Simulation summary

Ga2TiO5 in Cmcm; HSE06; calculated energy gap: 4.68 eV
rhombohedral K4ZnAs2 in R-3m, #166; r²SCANh; calculated energy gap: 1.54 eV
hexagonal Al4Ti12N7 in P63mc, #186, non-spin-polarized; r2SCAN; calculated energy gap: 0.00 eV
tetragonal CdIn2Se4 (cadmium indium selenide) in I-42m, #121; HSE06; calculated energy gap: 1.66 eV [experimental value: CdIn2Se4 (α): band gap = 1.51 eV (300 K, indirect, unpolarized, absorption)]
MgB2C2 in I4/mcm; HSE06; calculated energy gap: 1.52 eV
tetragonal In2GeSe in I-42d, #122; QSGW; calculated energy gap: 0.49 eV
ZrZnGa2 in P4/mmm; r2SCAN; calculated energy gap: 0.00 eV
Ti3GeC2 in P63/mmc; r²SCAN+rVV10; calculated energy gap: 0.00 eV [experimental value: band gap = 0 eV (MAX phase, a metal, no gap)]
tetragonal Cd2AsBr in I-42d, #122; HSE06; calculated energy gap: 1.38 eV
rhombohedral La(HCO2)3 (lanthanum formate) in R3m, #160; HSE06; calculated energy gap: 6.12 eV
N2S4O2 in P-1; HSE06; calculated energy gap: 2.87 eV
tetragonal ZrTaC2 in I41/amd, #141; r²SCAN+rVV10; calculated energy gap: 0.00 eV
hexagonal Cs6CaTe4 in P63mc, #186; HSE06; calculated energy gap: 2.75 eV
orthorhombic Ti3VN2 in Cmcm, #63; HSE06; calculated energy gap: 0.00 eV
rhombohedral Hf35Al14C21Br in R3, #146, non-spin-polarized; r2SCAN; calculated energy gap: 0.00 eV
hexagonal BaZnOTe in P63mc, #186; HSE06; calculated energy gap: 3.05 eV
kesterite copper magnesium tin selenide; HSE06; calculated energy gap: 0.97 eV
hexagonal SrIn2As2 in P63/mmc, #194; HSE06; calculated energy gap: 0.20 eV
hexagonal ordered Hg0.25Cd0.75 in P63/mmc, #194; r²SCAN+rVV10; calculated energy gap: 0.00 eV
monoclinic BaMn2O4 in P21/c, #14; HSE06; calculated energy gap: 3.96 eV
orthorhombic Tl2TiO3 in Pnma, #62, start: r²SCAN; GW (G₀W₀@r²SCAN); calculated energy gap: 3.34 eV
Mg2CdSeS2 in Cmc21; DD-RSH-CAM with spin-orbit coupling; calculated energy gap: 4.20 eV
cubic Sm3SnN in Pm-3m, #221; HSE06 (remark: 4f levels left out); calculated energy gap: 0.00 eV
hexagonal Hf2ZrB6 in P6/mmm, #191; r2SCAN; calculated energy gap: 0.00 eV